1. Fe3Co2Ni7 (P2/m): MEAM (force field) bulk modulus 194 GPa
2. Zr2NbN3(10-10) (P-3m1), slab thickness = 11.0 Å: GGA-PBEsol work function 3.83 eV